BaO3Zr (space group Pm-3m, No. 221), using the BaMoO3 cell parameters | CHGNet 0.3.0 (machine-learned potential) | bulk modulus: 223 GPa
B2 YZn (space group Pm-3m) | MS2 | DOS within ~0.2 eV of E_F: 1.043 states/eV per atom | ⟨v_F⟩: 3.298 10⁵ m/s